Computed values

[HSE12s] RhPd₃ (100) (space group I4/mmm, no. 139), 5.8 Å film: net moment = 0.72 μB per atom
[DFT (PBEsol)] Zr2TaFe (space group P4mm), (110) surface, 6.6 Å film: net moment = 0.00 μB per atom
[DFT (PBEsol)] Gd2Tl (space group P63/mmc), (11-20) surface, 5.4 Å film: net moment = 5.03 μB per atom
[DFT (PBEsol)] perovskite YCrO₃ (001), 7.8 Å film (remark: not the ground state): net moment = 0.60 μB per atom
[r2SCAN meta-GGA] TiCo₂Si, film with its surfaces parallel to the (110) planes, about 8 Å thick, with Rh for the outermost Co (remark: doubtful): net moment = 0.26 μB per atom
[r2SCAN+rVV10] FeCoNi₃ (space group I4mm, no. 107): net moment = 1.35 μB per atom
[DFT (PBEsol)] W₂Cr (100) (space group I4/mmm, no. 139), 7.6 Å film: net moment = 0.27 μB per atom
[r2SCAN meta-GGA] Pd8NiPt3 (space group P1): net moment = 0.45 μB per atom
[r2SCAN meta-GGA] RuNiSi, film with its surfaces parallel to the (001) planes, about 10 Å thick (on the ordered crystal's own axes), with Co for the outermost Ni: net moment = 0.31 μB per atom
[rVV10] Cu₂MoBr₆ (space group R3̄, no. 148): net moment = 0.22 μB per atom
[DFT (PBEsol)] TiAu, film with its surfaces parallel to the (100) planes, about 14 Å thick, with Ag for the outermost Au: net moment = 0.38 μB per atom
[r2SCAN meta-GGA] EuCd₂Sb₂ (101̄1) (space group P3̄m1, no. 164), 10.7 Å film: net moment = 1.40 μB per atom
[HSE12s] VSi₂O₆ (001) (space group C2/c, no. 15), 5.0 Å film: net moment = 0.11 μB per atom
[r2SCAN meta-GGA] Nb₂Fe (100) (space group I4/mmm, no. 139), 4.7 Å film: net moment = 0.64 μB per atom
[HSE06 hybrid DFT] Ti₂FePtN (space group Cmmm, no. 65): net moment = 0.47 μB per atom
[r2SCAN meta-GGA] CoSeBr (space group Pmmn, no. 59): net moment = 0.02 μB per atom